Within LAK on r²SCAN geometries, a Zn atom (bonded to 4 O; 3.72 Å from the defect) at an O vacancy holding one H (charge -1; as H on metal; the missing O was bonded to 1 Ga and 3 Zn; nearest metals Zn at 2.0 Å, Ga at 2.2 Å, Zn at 2.5 Å, Zn at 2.5 Å and Zn at 2.7 Å) in low-density amorphous InGaZnO4 (5.53 g/cm³) (remark: such values missed their lab check; a learned potential made the glass; it may ionize in a larger cell; metals trap two of the electrons, and in HSE06 such forms are almost never as stable as charge +1) is found to have a C_Q(⁶⁷Zn) of 25.2 MHz.

An N atom (in a molecule with no bond to the surface; bonded to 2 C and Si; accepting an H bond from O) of intact adsorbed trimethyl(pyrrolidino)silane on non-crystalline SiO2 carrying 4.1 OH per nm² of surface (coverage 0.69 per nm²) was studied in PBEsol ΔSCF on r²SCAN+rVV10 geometries (remark: not checked against measurements; one small patch, and a learned potential made the glass; the surface is metastable, as it has a lower form; at best metastable, as a reacted form is lower), where its core-level N 1s binding-energy shift (relative to N bonded to 2 C and Si in gaseous SiMe3(NC4H8)) equals 0.86 eV.